Calculations on TaK$_2$FrTe$_4$ in I$\bar{4}$2m with r²SCAN+rVV10 yield a mean Bader effective charge Q$_B$ of Fr of 0.75 e, a mean Bader effective charge Q$_B$ of K of 0.82 e, a mean Bader effective charge Q$_B$ of Ta of 1.48 e and a mean Bader effective charge Q$_B$ of Te of -0.97 e.
With r²SCAN+rVV10, we obtain for C$_4$H$_8$CuO$_6$ in P$\bar{1}$ a hull distance of 92 meV per atom, a cohesive energy E$_c$ of 4.52 eV/atom and a mass per unit volume of 2.04 g cm⁻³.
With DFT (r2SCAN), we obtain for Cr$_8$TaZr$_3$ in R3m a mass per unit volume of 8.18 g cm⁻³.
Calculations on Tm2Cu2In in P4/mbm with DFT (r2SCAN) yield an elastic constant C$_{11}$ of 132 GPa, an elastic constant C$_{12}$ of 60.0 GPa, an elastic constant C$_{13}$ of 64.1 GPa, an elastic constant C$_{33}$ of 111 GPa, an elastic constant C$_{44}$ of 51.3 GPa and an elastic constant C$_{66}$ of 37.5 GPa.
With DFT (r2SCAN), we obtain for Pd$_4$CrV in P4/mmm a first-neighbor distance r(V–Pd) of 2.65 angstrom and a first-neighbor distance r(Cr–Pd) of 2.68 angstrom.
With DFT (r2SCAN), we obtain for Ba2Zn4Ga3Al in P-4m2 a free-carrier plasma frequency of 5.12 eV, a √⟨v_F²⟩ of 7.43 ×10⁵ m/s, a ρλ of 14.4 ×10⁻¹⁶ Ω m², a minimum plasma frequency of 4.35 eV, a max. plasma freq. of 5.46 eV and an electrical resistivity times electron mean free path (ρ·λ) for transport along the best axis of 12.4 ×10⁻¹⁶ Ω m².
With hybrid DFT (HSE06), we obtain for FrTbZnSe3 in Cmcm (remark: 4f levels left out) a calculated band gap of 2.98 eV.
Calculations on PuRb$_4$F$_{10}$ in P4/m with DFT (r2SCAN) yield a saturation magnetization of 0.079 T.
With DFT (r2SCAN), we obtain for PtInSb in F-43m a total DOS at the Fermi energy calculated with SOC of 0.29 per eV per atom.
Calculations on CrOF in Pmmn with r²SCAN + spin-orbit coupling yield a magnetocrystalline anisotropy energy per unit volume of 0.23 MJ/m³ and a magnetic anisotropy ΔE of 0.046 meV per magnetic atom.
Calculations on RuNi$_2$Zr$_3$ in P4/mmm with DFT (r2SCAN) yield a n(Zr 4d) per atom summed over filled states of 3.1, a normalized first moment of the occupied Zr 4d projected density of states about E$_F$ of -2.63 eV, a n(Ni 3d) per atom summed over filled states of 8.8, a normalized first moment of the occupied Ni 3d projected density of states about E$_F$ of -2.23 eV, a n(Ru 4d) per atom summed over filled states of 7.4 and a normalized first moment of the occupied Ru 4d projected density of states about E$_F$ of -2.84 eV.
With DFT (r2SCAN), we obtain for In$_4$AuPd$_5$ in P4/mmm a bare Drude plasma energy of 6.81 eV, a minimum unscreened plasma energy over polarizations of 5.81 eV, a lowest plasmon frequency of 11.18 eV, a localised surface plasmon Q factor (−ε$_1$/ε$_2$) for 633 nm light of 0.94, a percentage of solar radiation absorbed by an opaque slab of 31 % and a T$_{lum}$ (film thickness 10 nm) of 43 %.
With DFT (r2SCAN), we obtain for FeTiP in P$\bar{6}$2m a resistivity × MFP, worst axis of 55.8 ×10⁻¹⁶ Ω m².
Calculations on AgPdSc$_4$ in F$\bar{4}$3m with DFT (r2SCAN) yield an average Bader volume per Sc atom of 14.5 Å3, an average Bader volume per Pd atom of 32.1 Å3 and an average Bader volume per Ag atom of 30.5 Å3.
Calculations on InPtPdHf in F$\bar{4}$3m with DFT (r2SCAN) yield a free-carrier plasma frequency of 4.99 eV, a √⟨v_F²⟩ of 5.85 ×10⁵ m/s and a ρλ of 12.0 ×10⁻¹⁶ Ω m².
Calculations on Dy$_2$CuS$_2$O$_{14}$Te$_2$ in P$\bar{1}$ with DFT (r2SCAN) yield an elastic constant C$_{45}$ of 6.6 GPa, an elastic constant C$_{46}$ of -3.3 GPa and an elastic constant C$_{56}$ of 2.6 GPa.
Calculations on Y$_8$Si$_3$Te$_3$S in R$\bar{3}$m with r²SCAN+rVV10 yield an Im ε$_{inter}$ at ħω = 0.5 eV of 38, an Im ε$_{inter}$ at ħω = 0.75 eV of 13, an Im ε$_{inter}$ at ħω = 1 eV of 8.5, an Im ε$_{inter}$ at ħω = 1.25 eV of 10, an Im ε$_{inter}$ at ħω = 1.5 eV of 11 and an Im ε$_{inter}$ at ħω = 2 eV of 12.
Calculations on NpNiMgO$_6$ in C2/c with r²SCAN+U yield a density-of-states mass of conduction electrons of 17 m_0, an effective density of states in the conduction band at 300 K of 1.8e+21 cm⁻³, a gap to the next-higher conduction band in the same spin channel of 0.00 eV, a hole effective mass of 8.1 m_0, a density of states effective mass of holes of 11 m_0 and a valence-band effective DOS at 300 K of 9.2e+20 cm⁻³.
Calculations on Ti$_4$C in R$\bar{3}$m with DFT (r2SCAN) yield a mean Bader effective charge Q$_B$ of Ti of 0.51 e and a mean Bader effective charge Q$_B$ of C of -2.05 e.
Calculations on Ta4CuSi in I422 with DFT (r2SCAN) yield an elastic constant C$_{11}$ of 376 GPa, an elastic constant C$_{12}$ of 159 GPa, an elastic constant C$_{13}$ of 137 GPa, an elastic constant C$_{33}$ of 401 GPa, an elastic constant C$_{44}$ of 165 GPa and an elastic constant C$_{66}$ of 145 GPa.
Calculations on VNaCl$_2$F$_4$ in C2/m with DFT (r2SCAN) yield a principal EFG component V$_{zz}$ at the F site of 7.54 ×10²¹ V/m² and an electric field gradient asymmetry η at the fluorine nucleus of 0.06.
With DFT (r2SCAN), we obtain for Pd$_4$BaSi$_2$ in P4$_2$/mnm a σ$_{abs}$/V for a small spherical nanoparticle in water at λ = 400–700 nm of 21 μm²/μm³ and a σ$_{abs}$/V for a small spherical nanoparticle in water at λ = 700–1350 nm of 5.9 μm²/μm³.
Calculations on Sn$_2$YLa$_3$ in Ibam with DFT (r2SCAN) yield a modulus of the Y atomic spin moment with SO coupling of 0.50 μB and a total spin magnetic moment with spin-orbit coupling of 3.68 μB per formula unit.
With r²SCAN+rVV10, we obtain for C$_6$H$_{15}$N$_3$OP$_2$ in P$\bar{3}$ a principal EFG component V$_{zz}$ at the O site of 7.88 ×10²¹ V/m², an electric field gradient asymmetry η at the oxygen nucleus of 0.00, an O quadrupolar coupling constant C$_Q$ (absolute value) of 4.88 MHz, a highest O NQR frequency of 1.46 MHz, a principal EFG component V$_{zz}$ at the N site of -11.3 ×10²¹ V/m² and an electric field gradient asymmetry η at the nitrogen nucleus of 0.33.